free-standing ZrO2 slab (parent phase: monoclinic P21/c, orientation: (110), cation layers: 8), 4 H2O adsorbed on each surface per 39 Å² cell by one-shot HSE06 on r2SCAN+rVV10 orbitals and geometries (remark: this method missed its lab check; some molecules are loosely bound and turn easily; sensitive to the arrangement of H; the k-mesh can miss a band edge) => ionisation energy (from the bulk band edge, mean of both faces) 7.53 eV
otherwise clean Si(001)-(2×1) with one subsurface P atom directly below the reaction site, reaction SiH3* → SiH2* + H* (decomposition of an adsorbed fragment; the group's H moves to a surface Si atom that is three or more bonds from its site, and its Si atom bonds to a surface Si atom that is two bonds from its site) at the two atoms of one dimer (Si-SiH3 and Si-H), surface supercell of 2.36 nm² by RPBE//r2SCAN+rVV10 (remark: r2SCAN+rVV10 missed its lab check on barriers; a bare dimer is flat rather than buckled in some state; a lower path may exist; its electronic state is in doubt) => activation barrier 1.08 eV, reverse barrier 1.71 eV
SiFCH3 adsorption on Ni-terminated δ-Ni2Si(100), axes ordered b < a < c by r2SCAN+rVV10//rev-vdW-DF2 (remark: the same calculation in rev-vdW-DF2 missed its lab check) => formation energy (against CH4(g), SiH4(g), HF(g) and H2(g)) -2.22 eV
rocksalt MgO, magnesium vacancy paired with a nitrogen substitutional on oxygen, most favourable atomic arrangement for each defect charge by HSE (remark: not checked against measurements) => transition level above valence band (+1/-1) 2.01 eV, pressure coefficient of the transition level's height above the valence band (+1/-1) -9 meV/GPa, pressure coefficient of the transition level's depth below the conduction band (+1/-1) 73 meV/GPa
Ni/Si-terminated NiSi(111) with adsorbed CH3N by rev-vdW-DF2 => shortest bond from adsorbate N to surface Si 1.76 Å, longest C-H bond length within the adsorbate 1.11 Å, C-N bond length within the adsorbate 1.46 Å
gaseous GeH2F2⁺, doublet, cation of: difluorogermane by ωB97X-D3(BJ) => shortest Ge-H distance (center to ligand) 1.516 Å, longest Ge-H distance (center to ligand) 2.012 Å, Ge-F distance (center to ligand) 1.672 Å, F-Ge-F angle 112 degrees, smallest F-Ge-H angle 93 degrees, largest F-Ge-H angle 123 degrees
silicon oxidation by aqueous H2O2 in the cluster approximation (Si-Si bond of Si(SiH3)2(OH)-SiH3), 1 further explicit water, etchant at 1 mol/L, multistep oxidation by PBE0-D3(BJ)/SMD//B3LYP-D4 (remark: this method missed its lab check; the change with temperature is unreliable) => log10 of the Eyring rate per bond in s⁻¹ (80 °C, 1 mol/L of etchant) -5.9
Ti-doped monoclinic ZrO2 (P21/c) with 12.5% of cation sites substituted, zero external stress, random alloy modelled by one Zr28Ti4O64 SQS by r2SCAN+rVV10 => mean Bader charge of Ti 2.35 e, mean Bader charge of Zr 2.68 e, mean Bader charge of O -1.32 e
the reaction SiH4* → SiH3* + H* on Si-terminated ZrSi2(021) (axes c < a < b) by rev-vdW-DF2 (remark: this method missed its lab check; DFT didn't follow the whole path) => activation barrier from the adsorbed reactant 0.17 eV, energy of the transition state relative to the gas-phase reactant -0.18 eV
the aqueous cleavage of the Si-N bond of Si(NH2)2(OH)-NHSiH3 (a cluster model of silicon nitride) by acid hydrolysis with H3O⁺, 3 further explicit waters, etchant at 1 mol/L, associative path by PBE0-D3(BJ)/SMD//B3LYP-D4 (remark: this method missed its lab check; the change with temperature is unreliable; probably overstates the barrier, as another protonated group would leave first; ωB97M-V's Si-N barriers are far below those from measured etch rates) => log10 of the Eyring rate per bond in s⁻¹ (80 °C, 1 mol/L of etchant) 4.8, log10 of the Eyring rate per bond in s⁻¹ (160 °C, 1 mol/L of etchant) 6.0
diamond cubic Si (Fd-3m), Cr on Si's site, net spin 2 μB at charge 0 and 3 μB at charge -1 by DD-r2SCAN (remark: may be a broken-symmetry spin state; such values missed their lab check) => emission width at 0 K (hole capture at charge -1) 0.11 eV
NiAl(110) surface carrying 6.5 Cl atoms per nm² on its terrace, etch step *AlCl + *Cl → AlCl2(g) (the Al is an adatom, and takes Cl from the terrace), cell area 0.92 nm² by RPBE//r2SCAN+rVV10 (remark: not checked against measurements) => activation barrier 0.02 eV, reverse barrier (from the adsorbed products) 0.33 eV
α-cristobalite SiO2(101) with 4.9 single silanols per nm², reaction O-SiH2(NEt2)* + O → O-SiH(NEt2)* + OH (hydrogen abstraction by a radical; following O-H* + SiH2(NEt2)2 → O-SiH2(NEt2)* + HNEt2; the grafted Si is bonded to one O of the surface), 1.63 nm² cell by ωB97M-V//r2SCAN+rVV10 (remark: not checked against measurements) => adsorption energy before reaction (negative if bound) -0.13 eV, reaction energy (from the separated reactants to the separated products) -0.29 eV
β-Si3N4(0001) surface with 6.0 NH2/nm² and 6.0 NH/nm², reaction N-H* + B2H6 → N-B2H5* + H2 (first ligand exchange), surface supercell of 1.50 nm² by RPBE//r2SCAN+rVV10 (remark: r2SCAN+rVV10 missed its lab check on barriers; a higher saddle may lie on the way; other bonds change too; the saddle covers only a later part of the step) => activation barrier (from the start of the path) 1.68 eV, transition-state energy (relative to the separated reactants) 1.60 eV, reverse barrier (from the adsorbed products) 1.89 eV
TiO2 (anatase, 8 f.u.) with Ti partially replaced by 1 In and 1 Ta, most stable configuration found, cell and ions fully relaxed, P2 symmetry, ideal anatase axes (a ≤ b), single-domain response at fixed strain, T = 0 K by GGA-PBEsol (remark: the same calculation in r2SCAN+rVV10 missed its lab check; functionals disagree on whether it's polar; the cell is polar, so this may be a frozen ferroelectric's response; its symmetry isn't settled) => permittivity between fields of ±1 MV/cm (along b) 96.9, polarization induced by 1 MV/cm (along b, in the stiffer sense) 7.02 μC/cm², energy density stored at 1 MV/cm (along b, in the stiffer sense) 2.97 J/cm³, polarization induced by 1 MV/cm (along b, in the softer sense) 9.96 μC/cm², energy density stored at 1 MV/cm (along b, in the softer sense) 3.05 J/cm³
Mo3Al (Pm-3n), randomly placed Mo atoms on Al sites, 12.0 per 100 lattice sites, or 48% of the Al sites by r2SCAN on PBEsol geometries => density of states at the Fermi level 0.57 states/(eV atom)
F adatom on a freestanding 2H-MoSe2 monolayer by HSE (remark: not checked against measurements) => formation energy when neutral (from F2 gas) -0.47 eV
the gas-phase dissociative ionization e⁻ + In(allyl)3 → In(allyl)2 + allyl⁺ + 2 e⁻ by PBE0-D3(BJ)//ωB97X-D3(BJ) (remark: not checked against measurements) => thermochemical threshold energy at 0 K 9.92 eV
a-HfO2 (6.7 OH/nm²), benzaldehyde adsorbed, supercell area of 1.19 nm² by transition-state theory on HSE06-D3(BJ)//r2SCAN+rVV10 (remark: not checked against measurements; one patch of a glass that a learned potential made) => Arrhenius activation energy of molecular desorption (250 °C) 1.34 eV, log10 of the rate constant of molecular desorption in s⁻¹ (150 °C) 2.1, log10 of the rate constant of molecular desorption in s⁻¹ (250 °C) 5.1, log10 of the rate constant of molecular desorption in s⁻¹ (350 °C) 7.2, log10 of the rate constant of molecular desorption in s⁻¹ (450 °C) 8.6
atomic N adsorbed on TiN(111), with a full layer of NH in the places of the next N, coverage of 1.08 nm⁻² by r2SCAN+rVV10 (remark: an idealized termination; a bond of the surface opens) => deformation energy of the surface 3.78 eV, interaction energy of the deformed adsorbate and surface -7.15 eV, nonlocal dispersion term of the adsorption energy -0.10 eV, zero-point energy change on adsorption 0.12 eV, highest harmonic wavenumber of the adsorbate 1157 cm-1
low-density amorphous InGaZnO4 (5.53 g/cm³), O atom (bonded to 3 In; to 3 In and 1 Ga without the defect; 2.94 Å from the defect) at an O vacancy (charge +2; the missing O was bonded to 2 In and 1 Ga; nearest metals In at 2.5 Å, Ga at 3.0 Å, In at 3.0 Å, Zn at 3.1 Å and In at 3.3 Å) by r²SCAN (remark: not checked against measurements; a learned potential made the glass; without the cell's charged background, about 0.2 eV higher per unit of positive charge; with the core hole its sign may differ) => initial-state O 1s binding-energy shift (relative to its element's mean in the defect-free film) -0.58 eV, initial-state O 1s binding-energy shift (relative to the same atom without the defect) -0.67 eV
amorphous In-Ga-Zn-O (In:Ga:Zn = 4:2:3), In atom (bonded to 5 O; 3.96 Å from the defect) at an O vacancy (charge +2; the missing O was bonded to 1 In, 1 Ga and 1 Zn; nearest metals Zn at 2.1 Å, Ga at 2.4 Å, In at 2.5 Å, In at 3.0 Å and Zn at 3.0 Å) by LAK on r2SCAN geometries (remark: such values missed their lab check, which had only other elements; a learned potential made the glass) => quadrupole coupling C_Q of ¹¹⁵In -224 MHz
InPtLi2 (F-43m, No. 216) by GGA-PBEsol (remark: not checked against measurements) => squared Drude plasma energy 50.4 eV²
wurtzite Al0.75Sc0.25N doped with Zr (6.25% of cation sites), charge-compensated by cation vacancies (2.08% of cation sites), (0001) film, 0% biaxial strain, one Al32Sc12Zr3N48 SQS by r²SCAN (remark: the same calculation in r2SCAN+rVV10 missed its lab check) => optical permittivity perpendicular to c 5.02, optical permittivity along c 5.30